Computed values

At the DFT-HSE06 level, the gallium–oxygen complex (Ga_Al–O_N) in AlN (aluminium nitride) (charge 0, spin 1/2, about Cs symmetry, nucleus: N with 3 Al at 1.86 to 1.88 Å and 1 Ga at 1.97 Å, 1.97 Å from the atom with the most spin) (remark: this charge is never the stable one) shows a spin-up minus spin-down p occupation in the atom's PAW sphere of 0.056 electrons.
At the DFT-HSE06 level, the gallium–gallium complex (Ga_Si–Ga_Si) in quartz (silicon(IV) oxide) (No. 154) (charge -1, spin 1/2, about C1 symmetry, nucleus: O with 1 Si at 1.59 Å and 1 Ga at 1.78 Å, 2.84 Å from the atom with the most spin) shows a spin-up minus spin-down p occupation in the atom's PAW sphere of 0.017 electrons.
At the DFT-HSE06 level, the chlorine–fluorine complex (Cl_O–F_O) in corundum (aluminum(III) oxide) (charge -1, spin 1/2, about C1 symmetry, nucleus: O with 3 Al at 1.76 to 1.85 Å, 2.6 Å from the atom with the most spin) (remark: this charge is never the stable one) shows a spin-up minus spin-down p occupation in the atom's PAW sphere of 0.030 electrons.
At the DFT-HSE06 level, the carbon–titanium complex (C_O–Ti_Zr) in monoclinic zirconium(IV) oxide (charge +1, spin 1/2, on the O site with 3 Zr at a mean 2.09 Å, about C1 symmetry, nucleus: O with 3 Zr at 2.04 to 2.15 Å, 2.85 Å from the atom with the most spin) (remark: this charge is never the stable one) shows a spin-up minus spin-down p occupation in the atom's PAW sphere of 0.020 electrons.
At the DFT-HSE06 level, vanadium (V, which isn't a vacancy) on Hf's site in monoclinic HfO2 (P21/c) (charge -1, spin 1, about C1 symmetry, nucleus: O with 2 Hf at 2.02 to 2.08 Å and 1 V at 2.05 Å, 2.05 Å from the atom with the most spin) shows a spin-up minus spin-down p occupation in the atom's PAW sphere of 0.004 electrons.
According to DFT-HSE06, the nitrogen–vacancy complex (N_O–V_Mg) in MgO (magnesium monoxide) (charge -1, spin 1, about C2v symmetry, nucleus: O with 6 Mg at 2.09 to 2.15 Å, 2.97 Å from the atom with the most spin, mean of 4 alike) has a spin-up minus spin-down p occupation in the atom's PAW sphere of 0.022 electrons.
At the DFT-HSE06 level, Mg on Hf's site next to a vacancy of O in HfZrO4 (Pc) (polar orthorhombic phase, Hf and Zr in alternate (001) planes, charge -1, spin 1/2, on the O site with 2 Hf and 1 Zr at a mean 2.11 Å, about C1 symmetry, nucleus: O with 1 Hf at 2.01 Å, 1 Zr at 2.10 Å and 1 Mg at 2.12 Å, 3.14 Å from the atom with the most spin) shows a spin-up minus spin-down p occupation in the atom's PAW sphere of 0.014 electrons.
According to DFT-HSE06, Ag on Ga's site in wurtzite GaN (P63mc) (charge 0, spin 1, about Cs symmetry, nucleus: N with 3 Ga at 1.93 to 1.95 Å and 1 Ag at 2.18 Å, with the most spin, mean of 2 alike) has a spin-up minus spin-down p occupation in the atom's PAW sphere of 0.327 electrons.